gaseous InH3(NMe3) (name: trihydrido(trimethylamine)indium) was studied in binary-encounter-Bethe (BEB) theory on G0W0 levels//ωB97X-D3(BJ) (remark: not checked against measurements), where its Maxwellian EII rate coefficient at kT_e = 2 eV equals 5e-16 m³/s, its Maxwellian EII rate coefficient at kT_e = 3 eV equals 3.8e-15 m³/s, its Maxwellian EII rate coefficient at kT_e = 5 eV equals 2.4e-14 m³/s and its Maxwellian EII rate coefficient at kT_e = 10 eV equals 1.2e-13 m³/s.
An N vacancy (charge +1; 1.2 Å into the amorphous Si3N4 from the interface at the metal face (0001) of Al0.25Ga0.75N; nearest its centre are Ga at 1.8 Å, Si at 1.8 Å and Si at 1.8 Å) in a stack of Si3N4 on polar-face Al0.25Ga0.75N was studied in PBEsol on HSE06 geometries (remark: atoms' shifts narrowly missed their lab check; one small model of the interface), where its initial-state shift in the 2p binding energy of one gallium atom caused by the defect centered 1.8 Å away equals 0.98 eV, its average initial-state Si 2p BE shift due to the defect for 2 atoms 1.8 Å from its center equals 1.03 eV, its initial-state shift in the 1s binding energy of one nitrogen atom caused by the defect centered 2.6 Å away equals 0.88 eV, its initial-state shift in the 1s binding energy of one nitrogen atom caused by the defect centered 2.7 Å away equals 0.66 eV, its initial-state N 1s core-level shift (CLS) in binding energy due to the defect for a single atom at 2.8 Å from its centre (lower in value of 2 inequivalent sites there) equals 0.71 eV and its initial-state N 1s core-level shift (CLS) in binding energy due to the defect for a single atom at 2.8 Å from its centre (higher in value of 2 inequivalent sites there) equals 0.78 eV.
Within HSE, Hf on Al's site next to Si on Al's site in wurtzite AlN [P63mc] (charge -1, spin 1/2, about Cs symmetry, nucleus: Al with 4 N at 1.88 to 1.90 Å, 5.5 Å from the atom with the most spin, mean of 2 alike) is found to have an aluminum-27 nuclear quadrupole coupling eQV_zz/h of 2.37 MHz, an EFG asymmetry (V_xx − V_yy)/V_zz of 0.25, an integrated spin magnetization in the atom's Voronoi volume of 0.003 electrons, a PAW-sphere s spin population of the atom of 0.001 electrons, an atomic p spin population ρ_p (PAW sphere) of 0.001 electrons and an integrated d spin density inside the atomic PAW sphere of 0.001 electrons.
Hf_Ti in RuTi [Pm-3m] was studied in optB86b-vdW on r2SCAN geometries (remark: not checked against measurements), where its dissolution energy of Hf with elemental bulk Hf and Ti as reference states equals 0.25 eV.
Within ωB97M-V/SMD//B3LYP-D4, HF attack on a SiH2(GeH3)-GeH3 cluster representing SiGe with Si–Ge bond rupture in aqueous medium (associative pathway, 4 additional explicit waters, etchant concentration 1 mol/L) (remark: this method missed its lab check; a structure keeps a stray imaginary mode; ωB97M-V's barriers for Ge and SiGe are far above those from measured etch rates) is found to have a ΔG‡ component at 25 °C from the electronic energy in vacuum of 72.4 kJ mol⁻¹, a continuum solvation correction ΔΔG_solv to the free-energy barrier at 25 °C of -39.2 kJ mol⁻¹, a zero-point correction to the Gibbs free energy barrier at 25 °C of 6.5 kJ mol⁻¹, a thermal enthalpy contribution to ΔG‡ at 25 °C of 1.2 kJ mol⁻¹ and a −TΔS‡ at 25 °C of 51.6 kJ mol⁻¹.
Within a mean-field microkinetic model on rev-vdW-DF2 (worse than guessing on published processes), thermal ALD of Mo5Si3 on Si-terminated Mo5Si3(110) from Mo((CH3)3CN)2(N(CH3)2)2, then SiH3Cl (doses: 10 Pa for 2 s then 100 Pa for 10 s, with 5 s purges) (remark: this model missed its lab check; growth from the precursor alone may be false; the model has no sink for the precursor's carbon, so any that stays limits growth; some by-products' volatility is assumed; saturation is unsure, as dense layers rebuild the surface; no growth of Mo5Si3, with solid Si3N4 favoured; that may be false, as this functional puts deposition too far uphill) is found to have a net growth per cycle (GPC) of Mo at 400 °C of 0.00 atoms/nm² and a net growth per cycle (GPC) of Si at 400 °C of 0.0083 atoms/nm².
Within PBEsol (partly with r2SCAN force constants) + T-matrix and Boltzmann transport, Re_Ga in hexagonal GaN (charge state +2, 2 unpaired electrons, free-carrier scattering neglected, directionally averaged) (remark: the same calculation in r2SCAN missed its lab check on dopants that give free carriers; the defect's scattering is probably a little low; leaves out scattering by the defect's spin or reorientation; from a small supercell, whose images affect the defect strongly) is found to have a κ_L at 300 K with 1 × 10¹⁷ defects/cm³ of 224 W/(m K), a lattice thermal conductivity (LTC) with 1 × 10^18 defects/cm^3 at T = 300 K of 216 W/(m K), a phonon thermal conductivity at 300 K and a defect density of 1 × 10¹⁹ cm⁻³ of 172 W/(m K), a phonon thermal conductivity at 300 K and a defect density of 1 × 10²⁰ cm⁻³ of 83.2 W/(m K) and a lattice thermal conductivity κ_L (300 K, 1e21 defects/cm³) of 28.5 W/(m K).
the dissociation of [Pt(C2HO4)(H2O)3]⁺ into [Pt(C2O4)(H2O)2], H2O and H⁺ in water (ligand, in any protonation state: oxalate) was studied in ωB97M-V/C-PCM//B3LYP-D4 with no outer waters and a literature proton hydration energy (remark: the same calculation in ωB97M-V/SMD missed its lab check), where its −log₁₀ K_a (T = 25 °C) equals -10.5.
An O atom (bonded to 1 In, 1 Ga and 1 Zn; 3.27 Å from the defect) at an O vacancy (charge 0; the missing O was bonded to 1 Ga and 2 Zn; nearest metals Zn at 1.6 Å, Ga at 1.6 Å, Zn at 2.1 Å, Zn at 3.3 Å and Ga at 3.3 Å) in In-Ga-Zn oxide (amorphous, 1:1:2 metal atomic ratio) was studied in r²SCAN (remark: such values missed their lab check; a learned potential made the glass; includes a lasting rearrangement of the glass), where its C_Q(¹⁷O) equals 5.27 MHz and its electric-field-gradient (EFG) asymmetry η equals 0.89.
the reaction BHF2* → BHF* + F* on Ir(100) was studied in rev-vdW-DF2 (remark: this method missed its lab check; the path may rise further; only an estimate, as no saddle converged; a reactant or product has no intact minimum; further bonds break past the saddle), where its transition-state energy referenced to the vapour-phase reactant equals -0.17 eV.
An O atom (bonded to 2 In and 2 Ga at 1.88 to 2.43 Å) in indium gallium oxide (amorphous, 1 In per 1 Ga) (quenched sample no. 6, free of defects) was studied in HSE06 on r2SCAN geometries (remark: such values missed their lab check; a learned potential made the glass), where its C_Q(¹⁷O) equals -3.96 MHz.
A Zn atom (bonded to 4 O; 3.63 Å from the defect) at an O vacancy (charge 0; the missing O was bonded to 1 Ga and 2 Zn; nearest metals Ga at 1.5 Å, Zn at 1.5 Å, Zn at 1.9 Å, Ga at 3.0 Å and Zn at 3.3 Å) in amorphous Ga-Zn oxide (Ga:Zn = 1:2) was studied in LAK on r2SCAN geometries (remark: such values missed their lab check; a learned potential made the glass), where its ⁶⁷Zn NMR quadrupolar coupling parameter C_Q equals 25.8 MHz.
Within HSE06 on r2SCAN geometries, interstitial Ag in amorphous La2Si2O7 (in charge state +1, mean value across supercells) (remark: not checked against measurements; a learned potential made the glass) is found to have a migration barrier over 10 Å from the lowest-energy site of 1.75 eV.
[Mn(H2PO4)2(H2O)4](aq) (octahedral, sextet, ligand bound by 2 phosphoryl O, protonated at phosphoryl O ×4; ligand, in any protonation state: phosphate) was studied in ωB97M-V/SMD//B3LYP-D4 with no outer waters, where its intrinsic atomic orbital partial charge on manganese equals 1.45 e, its average charge of one H2PO4 ligand from intrinsic atomic orbital analysis equals -0.82 e, its IAO group charge averaged over the water ligands equals 0.05 e, its max q_IAO(H) equals 0.439 e and its spin population on Mn equals 4.80.
A C atom (in C5H7O2; bonded to O and 2 C; one of 2 alike) of reacted acetylacetone (enol) (split into C5H7O2 (on Hf) and H (on O)) on bare a-HfO2 (areal coverage of 0.84 per square nanometer) was studied in HSE06 ΔSCF on r2SCAN+rVV10 geometries (remark: not checked against measurements; one small patch, and a learned potential made the glass; other products may be lower; less sure, as electrons probably drifted into a level that the hole pulls down), where its C 1s BE shift vs. C bound to O and 2 C in Hacac vapor, r(C–O) 1.25 Å, r(C–C) 1.43–1.50 Å equals 0.22 eV.
Within scalar-relativistic r2SCAN, an isolated neutral Os–Hg atom pair (lowest state found, classical two-body scattering using the repulsive portion of V(R), COM collision energy) (remark: not checked against measurements) is found to have a momentum-transfer cross section at 100 eV of 5.81 Å², a momentum-transfer cross section at 300 eV of 3.83 Å², a momentum-transfer cross section at 1000 eV of 2.29 Å² and a momentum-transfer cross section at 3000 eV of 1.34 Å².
a regular Si-Si bond with added OH near the interface of SiO2 on Si0.75Ge0.25(001) strained to Si (within Si0.75Ge0.25, 1.6 Å from interface no. 1) was studied in HSE (remark: one site in one model; one charge is only metastable; a lower structure may be missing; its depth differs with its charge; this method missed its lab check), where its E(+1/0) − E_V, with E_V of Si0.75Ge0.25 equals 1.30 eV and its E(+1/-1) − E_V, with E_V of Si0.75Ge0.25 equals 0.92 eV.
Within PBEsol ΔSCF on r2SCAN+rVV10 geometries, a Cl atom (bonded to Al, and to Zr of the surface; one of 2 alike) of intact adsorbed AlCl3 on bare, unpassivated (-111) surface of the monoclinic polymorph of ZrO2 (areal coverage of 0.75 per square nanometer) (remark: its lab check passed, but had no case like this; at best metastable, as a reacted form is lower) is found to have a Cl 2p3/2 binding energy (referenced to the vacuum level of the adsorbate-free surface, calibrated to one measured line) of 204.36 eV.
Within PBE0-D3(BJ)/SMD//B3LYP-D4, the aqueous cleavage of the Si-Si bond of SiHF-Si on an edge of a ten-atom cage cut from silicon and capped with H, as on a (100) face (a cluster model of silicon) by water (helped by H3PO4) (3 further explicit waters, etchant at 1 mol/L, an alternative to the lowest path found, associative path) (remark: this method missed its lab check) is found to have a Gibbs free energy of activation ΔG‡ at 25 °C for the greatest climb from the reactants or any previously reached minimum of 103.1 kJ mol⁻¹.
The C_O–Si_Hf center in ordered Hf0.5Zr0.5O2 [Pc] (polar orthorhombic phase, Hf and Zr in alternate (001) planes, charge +1, spin 1/2, on the O site with 2 Hf and 1 Zr at a mean 2.11 Å, about C1 symmetry, nucleus: O with 1 Si at 1.66 Å and 2 Zr at 2.10 to 2.20 Å, 2.76 Å from the atom with the most spin) was studied in DD-PBE0 on HSE06 geometries, where its isotropic hyperfine interaction with the oxygen-17 nucleus equals -12.0 MHz, its axial component of the ¹⁷O hyperfine tensor, (A∥ − A_iso)/2 equals -4.24 MHz, its ¹⁷O NQCC equals -2.24 MHz and its integrated spin magnetization in the atom's Voronoi volume equals 0.028 electrons.
the Au(100) surface carrying 11.9 adsorbed sulfur atoms per nm², with no termination before adsorption (1.34 nm² supercell) was studied in r2SCAN+rVV10 (remark: a rebuilt layer, which a real surface needn't reach; from a provisional projection), where its arithmetic mean of the S-Au ICOHP over added S atoms bonded to 3 Au equals -3.04 eV and its mean BO(S–Au) by ICOBI, added S bonded to 3 Au equals 0.48.
Arsenic vacancies in cubic InAs [F-43m] (defect charge of +1) was studied in r2SCAN + T-matrix (remark: not checked against measurements; the defect's scattering is probably a little low; a charged defect's resonance can depend on the cell's size; the host's gap nearly or wholly closes in this functional; a lower structure may have been missed; this charge state may not be the stable one), where its lowest phonon resonance frequency (sharp or broad resonance) in the scattering phase shifts equals 1.1 THz.
Within r2SCAN on r2SCAN+rVV10 geometries, an S atom (in C2H5S; bonded to C, and to 3 W of the surface) of reacted EtSH (split into C2H5S (on W) and H (on W)) on W(110), with half a layer of O in threefold hollows (2×1) (coverage 0.88 per nm²) (remark: other products may be lower) is found to have a Bader atomic charge q(S) in the electronic ground state of -0.54 e, a Bader charge on core-ionised S, counting the hole's positive charge of -0.44 e and a number of electrons gained by the adsorbate on core-hole formation from Bader analysis, which overestimates the charge transfer of 0.76.
Within r2SCAN with HSE06 band edges, Bi on Al's site in Al7BN8 [Cm] (an ordered alloy, on the 4b site with 4 N neighbours at a mean 1.88 Å, in the growth that favours it most, with chemical potentials relative to the elements of 0 eV for Bi and -2.23 eV for Al) (remark: the host itself is unstable; the chemical potentials are unsure; not checked against measurements) is found to have a formation energy in the +2 charge state with the Fermi level at the valence band maximum of 1.24 eV, a formation energy in the +1 charge state with the Fermi level at the valence band maximum of 2.86 eV, a formation energy in the 0 charge state with the Fermi level at the valence band maximum of 4.97 eV, a formation energy in the -1 charge state with the Fermi level at the valence band maximum of 9.47 eV, a formation energy in the -2 charge state with the Fermi level at the valence band maximum of 14.20 eV and a formation energy in the -3 charge state with the Fermi level at the valence band maximum of 19.70 eV.